{"formula": "osmium", "sg": "P6₃/mmc", "case": "Cᵢ diffusion", "xc": "r²SCAN+rVV10 on rescaled r²SCAN geometries", "remark": "the same calculation in r2SCAN missed its lab check on diffusivities", "activation barrier for 3D migration neglecting zero-point vibrational energy [eV]": 1.68, "E_m for 3D diffusion (incl. r2SCAN ZPE) [eV]": 1.67}
{"formula": "Al", "sg": "Fm-3m", "case": "S migration by the interstitial mechanism", "xc": "PBEsol on rescaled r²SCAN geometries", "remark": "not checked against measurements; the barrier differs much at the rougher settings that chose the path", "activation barrier for 3D migration neglecting zero-point vibrational energy [eV]": 0.39, "E_m for 3D diffusion (incl. r2SCAN ZPE) [eV]": 0.36}
{"formula": "zirconium mononitride", "sg": "Fm3̄m", "case": "Heᵢ diffusion", "xc": "PBEsol on rescaled r²SCAN geometries", "remark": "not checked against measurements", "activation barrier for 3D migration neglecting zero-point vibrational energy [eV]": 1.05, "E_m for 3D diffusion (incl. r2SCAN ZPE) [eV]": 1.04}
{"formula": "V", "sg": "Im-3m", "case": "Cl migration by the interstitial mechanism", "xc": "PBEsol on rescaled r²SCAN geometries", "remark": "not checked against measurements; run without spin, though r2SCAN would give the crystal moments", "activation barrier for 3D migration neglecting zero-point vibrational energy [eV]": 0.71, "E_m for 3D diffusion (incl. r2SCAN ZPE) [eV]": 0.69}
{"formula": "tungsten carbide", "sg": "P6̄m2", "case": "Pᵢ diffusion, stable configuration: substitutional P on the C sublattice plus the ejected C atom", "xc": "r²SCAN+rVV10 on rescaled r²SCAN geometries", "remark": "not checked against measurements; the small cell strains the interstitial, raising its energy; the small cell strains the saddle, raising its energy; one hop wasn't confirmed by a DFT saddle, so a barrier may be higher", "activation barrier for 3D migration neglecting zero-point vibrational energy [eV]": 4.48, "E_m for 3D diffusion (incl. r2SCAN ZPE) [eV]": 4.48}
{"formula": "Co", "sg": "Fm-3m", "case": "Ar migration by the interstitial mechanism, ferromagnetic", "xc": "r²SCAN on rescaled RPBE geometries", "remark": "not checked against measurements; the small cell strains the interstitial, raising its energy; the small cell strains the saddle, raising its energy; this functional tends to overestimate metals' moments", "activation barrier for 3D migration neglecting zero-point vibrational energy [eV]": 0.68, "ZPE-corrected 3D migration barrier (ZPE from RPBE) [eV]": 0.66}
{"formula": "trinickel silicide", "sg": "Pm3̄m", "case": "Brᵢ diffusion, stable configuration: substitutional Br on the Si sublattice plus the ejected Si atom", "xc": "r²SCAN+rVV10 on rescaled r²SCAN geometries", "remark": "not checked against measurements; the small cell strains the interstitial, raising its energy; the small cell strains the saddle, raising its energy; reaching this path from the most stable site may cost more", "activation barrier for 3D migration neglecting zero-point vibrational energy [eV]": 0.75, "E_m for 3D diffusion (incl. r2SCAN ZPE) [eV]": 0.75}
{"formula": "niobium(IV) carbide", "sg": "Fm3̄m", "case": "Clᵢ diffusion, stable configuration: substitutional Cl on the C sublattice plus the ejected C atom", "xc": "r²SCAN+rVV10 on rescaled r²SCAN geometries", "remark": "not checked against measurements; the small cell strains the interstitial, raising its energy; the small cell strains the saddle, raising its energy; a lower path may have been missed; reaching this path from the most stable site may cost more", "activation barrier for 3D migration neglecting zero-point vibrational energy [eV]": 4.17, "E_m for 3D diffusion (incl. r2SCAN ZPE) [eV]": 4.17}